Computed values

With GGA-PBEsol, we obtain for the band of the O-H stretch of weakly hydrogen-bonded OH bonded to Si (the lower in wavenumber of 2 such; one mode per cell) at the reacting site before the step O-H* + Ir(MeCp)(chd) → O-Ir(chd)* + MeCpH (chd = 1,3-cyclohexadiene) on hydroxylated α-cristobalite SiO₂(101) (single silanols, 4.9 OH/nm²) (1.6 nm² per periodic cell) (remark: such values missed their lab check in r2SCAN+rVV10) a harmonic vibrational wavenumber ν̃ of 3494 1/cm. Calculations on the band of the symmetric Si-C stretch of CH3 bonded to Si (one mode per cell) at the reacting site after the step O-H* + SiMe2(NMe2)2 → O-SiMe2(NMe2)* + HNMe2 on hydroxylated α-Al2O3(0001), with 15.3 bridging OH per nm² (1.4 nm² cell) with rev-vdW-DF2 (remark: such values missed their lab check in r2SCAN+rVV10; the product may have lower forms) yield a harmonic vibrational wavenumber ν̃ of 663 1/cm. Calculations on the Si_Zn-Ag_Zn complex in zinc oxide (ZnO) (charge +2, C1 symmetry, local vibrational mode: the 2nd highest of 4) with HSE06 at r2SCAN's lattice (remark: its lab check passed, but had no case like this) yield an ω_harm of 839 1/cm. Calculations on the Fᵢ-Ca_Ga complex in gallium nitride (GaN) (charge -2, Cs symmetry, local vibrational mode: the 8th highest of 8 found about its light atoms, in a phonon gap) with r²SCAN (remark: its lab check passed, but had no case like this; further local modes may be missing) yield an ω_harm of 375 1/cm. With rev-vdW-DF2, we obtain for the band of the C-H stretch of CH3 bonded to two Mo and Pt (the 3rd highest in wavenumber of 3 such; one mode per cell) at the reacting site after the step Pt(MeCp)Me3 → Pt(MeCp)Me2* + Me* on clean Mo(110) surface (1.1 nm² per periodic cell) (remark: such values missed their lab check in r2SCAN+rVV10; other bonds also changed, which the equation doesn't show; the product may have lower forms) a harmonic vibrational wavenumber ν̃ of 2161 1/cm. With r2SCAN+rVV10, we obtain for the band of the bend of CH bonded to two C and Pt (mixed with the C-C stretch of CH bonded to two C and Pt; the 2nd highest in wavenumber of 4 such; one mode per cell) at the reacting site after the step Pt(MeCp)Me3 → C9H15Pt* + H* (Pt(MeCp)Me3 dissociates at a C-H bond of the ring's methyl) on clean Ir(111) surface (1.0 nm² per periodic cell) (remark: such values missed their lab check in r2SCAN+rVV10; the product may have lower forms) a harmonic vibrational wavenumber ν̃ of 1079 1/cm. Calculations on the O_P-O_P complex in gallium phosphide (GaP) (charge +2, C2v symmetry, local vibrational mode: the highest of 6 found about its light atoms, shared by the defect's O and O) with RPBE at r2SCAN's lattice yield a harmonic vibrational frequency (64-site supercell, single k-point) of 423 1/cm. Calculations on the N_P-Be_In complex in indium phosphide (InP) (charge +2, Cs symmetry, local vibrational mode: the highest of 9 found about its light atoms, shared by the defect's Be and N) with r²SCAN yield an ω_harm of 1106 1/cm, a harmonic vibrational frequency (64-site supercell, single k-point) of 1117 1/cm and a harmonic vibrational frequency with the defect's ¹⁴N replaced by ¹⁵N of 1084 1/cm. Calculations on the band of the O-H stretch of hydrogen-bonded OH bonded to two Zn (one mode per cell) at the reacting site before the step O-H* + O-AlCl2* → (O)2AlCl* + HCl (earlier: AlCl3 monomer binds at O-H and loses Cl as HCl) on InGaZnO₄ (amorphous, surface OH: 6.9 nm⁻²) (1.2 nm² per periodic cell) with GGA-PBEsol (remark: such values missed their lab check in r2SCAN+rVV10; one small patch, and a learned potential made the glass; other bonds also changed, which the equation doesn't show) yield a harmonic vibrational wavenumber ν̃ of 3429 1/cm. With HSE06 at r2SCAN's lattice, we obtain for Al on Si's site next to N on Si's site in diamond cubic Si (space group Fd-3m) (charge -1, Cs symmetry, local vibrational mode: the highest of 2) a harmonic vibrational frequency (64-site supercell, single k-point) of 740 1/cm. With rev-vdW-DF2, we obtain for the band of the Si-H stretch of SiH bonded to three Rh (one mode per cell) at the reacting site before the step SiH3* → SiH2* + H* (earlier: SiH4 dissociates at its bond to H) on bare Rh(111) (1.0 nm² cell) (remark: such values missed their lab check in r2SCAN+rVV10; two H had left the Si atom beforehand, which the equation doesn't show) a harmonic vibrational wavenumber ν̃ of 2095 1/cm. Calculations on the Zn_Ga-Si_Ga complex in CuAu-type InGaAs₂ (In and Ga in alternate (001) planes (the real alloy is mostly random), charge 0, Cs symmetry, local vibrational mode: the highest of 3) with HSE06 at r2SCAN's lattice yield a harmonic vibrational frequency (64-site supercell, single k-point) of 378 1/cm. With r²SCAN, we obtain for a N_O center in rutile tin dioxide (space group P4₂/mnm, no. 136) (charge -1, C2v symmetry, local vibrational mode: the only one, mainly a stretch of Sn-N) (remark: its lab check passed, but had no case like this) an ω_harm of 882 1/cm, a harmonic vibrational frequency with the defect's ¹⁴N replaced by ¹⁵N of 857 1/cm and a harmonic frequency with ¹⁸O substituted for ¹⁶O at a nearby O site of 879 1/cm. Calculations on the band of the symmetric C-H stretch of CH3 bonded to C (2 modes per cell) at the reacting site after the step ZnEt* → Zn* + Et* (earlier: ZnEt2 dissociates at its bond to Et) on clean Ru(0001) surface (1.0 nm² per periodic cell) with GGA-PBEsol (remark: such values missed their lab check in r2SCAN+rVV10; the product may have lower forms) yield an intensity-weighted band center in the harmonic approximation of 2918 1/cm. With GGA-PBEsol, we obtain for the band of the free N-H stretch of hydrogen-bonded NH2 bonded to Hf and Si (one mode per cell) at the reacting site after the step N-H* + HfBr4 → N-HfBr3* + HBr on (0001)-oriented β-Si₃N₄ with 6.0 NH₂ and 6.0 NH surface species per nm² (1.5 nm² per periodic cell) (remark: such values missed their lab check in r2SCAN+rVV10; the product may have lower forms) a harmonic vibrational wavenumber ν̃ of 3332 1/cm. With PBEsol at r2SCAN's lattice, we obtain for a Bᵢ center in boron nitride (BN) (space group F4̄3m, no. 216) (charge 0, C2v symmetry, local vibrational mode: the highest of 3, mainly a stretch of N-B) an ω_harm of 1761 1/cm. With r2SCAN+rVV10, we obtain for the band of the Si-N stretch of N bonded to three Al and Si (mixed with the symmetric Al-N stretch of N bonded to three Al and Si; skeletal bend at Al bonded to four N; one mode per cell) at the reacting site after the step SiMe3(NMe2) → SiMe3* + NMe2* on bare AlN(10-10) (0.9 nm² cell) (remark: the product may have lower forms) a harmonic vibrational wavenumber ν̃ of 798 1/cm. With GGA-PBEsol, we obtain for the band of the antisymmetric C-H stretch of CH3 bonded to Si (6 modes per cell) at the reacting site after the step SiMe3(NMe2) → SiMe3* + NMe2* on bare GaAs(110) (1.4 nm² cell) (remark: the product may have lower forms) an intensity-weighted band center in the harmonic approximation of 3024 1/cm. With rev-vdW-DF2, we obtain for the band of the Ru-O stretch of O bonded to Ru (one mode per cell) at the reacting site after the step RuO4 → RuO3* + O* on clean Pt(111) surface (1.1 nm² per periodic cell) (remark: such values missed their lab check in r2SCAN+rVV10; the product may have lower forms) a harmonic vibrational wavenumber ν̃ of 928 1/cm. With r2SCAN+rVV10, we obtain for the band of the torsion of OH bonded to Ti (the lower in wavenumber of 2 such; 2 modes per cell) on hydroxylated anatase TiO2(001), with 4.7 terminal OH per nm² (1.3 nm² cell) (remark: such values missed their lab check in r2SCAN+rVV10; the real surface's full reconstruction is left out) an intensity-weighted band center in the harmonic approximation of 536 1/cm and a harmonic wavenumber after deuteration (H → D) of 391 1/cm. Calculations on the Sc_Hf-C_O complex in HZO (HfZrO₄) (space group Pc, no. 7) (polar orthorhombic phase, Hf and Zr in alternate (001) planes, charge +2, at a 3-fold site of O, C1 symmetry, local vibrational mode: the highest of 2, mainly a stretch of O-C) with HSE06 at r2SCAN's lattice (remark: its lab check passed, but had no case like this) yield an ω_harm of 1180 1/cm. With r2SCAN+rVV10, we obtain for the band of the symmetric Ru-C stretch of CH bonded to two C and Ru (mixed with the bend of OH bonded to Hf and Ru; one mode per cell) at the reacting site after the step O-H* + Ru(EtCp)(dmpd) → O-Ru(EtCp)* + Hdmpd (dmpd = 2,4-dimethylpentadienyl) on hydroxylated (1̄11) surface of monoclinic HfO₂ with 2.3 terminal OH/nm² and 2.3 bridging OH/nm² (1.3 nm² per periodic cell) (remark: such values missed their lab check in r2SCAN+rVV10; the product may have lower forms) a harmonic vibrational wavenumber ν̃ of 378 1/cm. With HSE06 at r2SCAN's lattice, we obtain for the Fᵢ-Mg_Si complex in 4H-silicon carbide (4H polytype, charge -1, C1 but nearly Cs symmetry, local vibrational mode: the 2nd highest of 6 found about its light atoms, mostly of atoms other than the defect's F and Mg) (remark: the structure changed as it relaxed; further local modes may be missing; may lie within the host's longitudinal optical band) an ω_harm of 1000 1/cm. Calculations on Al on La's site in hexagonal La2O3 (space group P-3m1) (charge +1, C1 but nearly Cs symmetry, local vibrational mode: the highest of 4) with HSE06 at r2SCAN's lattice (remark: its lab check passed, but had no case like this) yield an ω_harm of 672 1/cm.